Computed values

Q: What does r2SCAN+rVV10 give for the Cr (110)/AlF3 (11−20) interface?
A: The spacing is 1.74 Å.